Simulation summary

[PET-OMat-S (machine-learned potential)] L12 PtNi₃, Al-on-Ni substitution, substituted fraction x = 1/24: ΔE_sub = -1.9 eV
[r²SCAN] CaLaYAg (space group P4mm), (110) surface, 7.7 Å film: average DOS within approximately ±0.2 eV of the Fermi level = 1.103 states/eV per atom
[LDA] PtNi2Cu3Al6 (space group I4mm), In substituting for Al (next to 6 Al, 2 Cu, 4 Ni and 2 Pt), 16.7% In: average DOS within approximately ±0.4 eV of the Fermi level = 0.279 states/eV per atom
[r2SCAN+D3(BJ)] ordered Cd₀.₅Hg₀.₅Te (space group P3m1), Au-on-Hg substitution (site 2 of 2), substituted fraction x = 1/8 (remark: doubtful): net spin magnetic moment per cell = 0.045 Bohr magnetons, maximum spin magnetic moment on a single atom = 0.006 Bohr magnetons
[r2SCANh] LaCuO₃ (space group P2₁/c), neutral vacant Cu site, supercell size: 40 atoms: computed largest energy gap near the Fermi level = 1.127 eV, computed energy of the lowest unoccupied state relative to the highest occupied state = 1.127 eV, net spin magnetic moment per cell = 3 Bohr magnetons, maximum spin magnetic moment on a single atom = 0.847 Bohr magnetons
[r²SCAN] RhPd₂In₄ (space group I4/mmm), neutral Pd antisite on the In site, supercell size: 28 atoms: average outward displacement of the defect's nearest neighbors = 0.101 Å, maximum atomic displacement in the host lattice = 0.198 Å
[HSE] NiAsO2 (space group P1), neutral O vacancy (site 2 of 4), 32-atom cell (remark: not the ground state; doubtful: the cell isn't fully relaxed): computed largest energy gap near the Fermi level = 1.835 eV, computed energy of the lowest unoccupied state relative to the highest occupied state = 1.835 eV, net spin magnetic moment per cell = 8 Bohr magnetons, maximum spin magnetic moment on a single atom = 1.733 Bohr magnetons
[r²SCAN] HfZrTiS6, Cl substituting for S (next to 2 Hf and 1 Zr) in a sheet, 3.33% Cl: electron affinity (EA) = 5.4 eV
[HSE] ordered Hf₂Sn₀.₅Ge₀.₅ (space group P4/mcc), Al-on-Ge substitution, dopant: Al, 25%: average DOS within approximately ±0.4 eV of the Fermi level = 0.353 states/eV per atom
[PET-MAD-S 1.6+D3(BJ) (machine-learned potential)] Cs₂PbF₆ (space group P-3m1): ΔH_f = -2.7 eV per atom
[HSE] BaBOF3 (space group P21/c), Si substituting for B, 1 in 8: cell length a = 4.757 Å, lattice constant b = 15.71 Å, lattice parameter c = 4.447 Å, average nearest-neighbor distance at the 4-coordinate dopant site = 1.677 Å, relative change in mean atomic volume = 3.353 %
[r²SCAN] Ti₄CN₃ (space group Cmmm), F-on-N substitution (site 1 of 2), dopant: F, 16.7%: cell length a = 6.083 Å, lattice constant b = 8.606 Å, lattice parameter c = 3.037 Å, average nearest-neighbor distance at the 6-coordinate dopant site = 2.295 Å, relative change in mean atomic volume = 2.694 %
[HSE] ordered In₁.₅Ga₁.₅S₄ (space group Imm2), neutral vacant In site (4-fold site), supercell size: 28 atoms: average DOS within approximately ±0.4 eV of the Fermi level = 0.096 states/eV per atom
[HISS] Mn2Fe2Co (space group R3m): computed electronic band gap = 0.0 eV
[r²SCAN] Ag₃Al₄ (space group R-3m), (10-11) slab, thickness t = 7.6 Å: work function Φ = 4.3 eV
[LDA] CsTlSe₂ (space group I4/mcm): single-crystal elastic constant C44 = 10.94 GPa, highest Γ-point phonon frequency of the simulation cell = 197.3 cm-1, Poisson's ratio (Voigt–Reuss–Hill average) = 0.281, polycrystalline longitudinal sound velocity = 2.530 km/s, aggregate shear-wave velocity V_S = 1.396 km/s, θ_D from elastic constants = 146.4 K
[r²SCAN] Mg₃La₄Ge (space group P4/mmm), (110) slab, thickness t = 11.1 Å: average DOS within approximately ±0.2 eV of the Fermi level = 0.835 states/eV per atom
[HSE12] CsCNSe (space group Pnma), (010) slab, thickness t = 12.7 Å (remark: doubtful: it includes the strain energy of another functional's geometry): surface energy γ = 0.1 J/m^2
[GGA-PBEsol] IrPd2Te6 (space group P-31m), (10-10) surface, 18.5 Å film: average DOS within approximately ±0.2 eV of the Fermi level = 0.533 states/eV per atom
[MACE-MPA-0 (machine-learned potential)] Mg₂TiSn (space group P4/mmm), neutral vacant Sn site, supercell size: 32 atoms, reference: pure elements: formation energy E_f = 2.5 eV
[r²SCAN] BaNb7O9 (space group P4/mmm): average DOS within approximately ±0.4 eV of the Fermi level = 0.234 states/eV per atom
[MACE-MPA-0+D3(BJ) (machine-learned potential)] Te3SeO8 (space group Pm) (remark: doubtful: it relaxed to a cell whose proportions differ from the given one's by over 8%): highest Γ-point phonon frequency of the simulation cell = 802.1 cm-1, enthalpy of mixing ΔH_mix from the Pmc21 end members SeO₂ and TeO₂ = 5.117 meV atom⁻¹
[WC] CsRbMg2Bi2 (space group P4mm), neutral Rb-on-Cs antisite, 48-atom cell, from the pure elements (remark: doubtful: it includes the strain energy of another functional's geometry): formation energy E_f = 0.2 eV
[GGA-PBEsol] CaSnN₂ (space group R-3m): lowest zone-centre optic mode frequency (negative when imaginary) = 151.3 cm-1, direction-averaged optical dielectric constant = 7.382, directionally averaged long-wavelength refractive index = 2.717
[LDA] NbW₂Mo₄ (space group Fmmm), (110) slab, thickness t = 6.4 Å: computed electronic band gap = 0.0 eV
[HISS] RhPoBr, neutral vacant Po site in a sheet, supercell size: 36 atoms (remark: doubtful): electron affinity (EA) = 3.9 eV
[LDA] ordered AlP₀.₅As₀.₅ (space group Pca2₁), (100) slab, thickness t = 13.6 Å: ionization potential = 5.6 eV
[vdW-DF-C09] RbLuO2 (space group P63/mmc), (11-20) surface, 8.5 Å film (remark: doubtful: it includes the strain energy of another functional's geometry): surface energy γ = 1.3 J/m^2
[LDA] GaB₂P₂Sb (space group P3m1), (11-20) slab, thickness t = 3.6 Å: electron affinity (EA) = 4.3 eV
[N12] Ce₄Rh₁₂Si (space group Im-3m), neutral vacant Ce site, supercell size: 34 atoms, reference: pure elements (remark: doubtful: it includes the strain energy of another functional's geometry): formation energy E_f = 6.0 eV
[r2SCAN+rVV10] SiC (silicon carbide) (space group R3m), nanosheet, layer count 1: computed electronic band gap = 2.9 eV; vs observed: bulk SiC (4H, P63mc): band gap 3.27 eV (indirect, exciton gap)
[PET-MAD-S 1.6 (machine-learned potential)] Nb₇Au (space group P4/mmm), Sc-on-Nb substitution (site 3 of 3), substituted fraction x = 1/28: ΔE_sub = -0.1 eV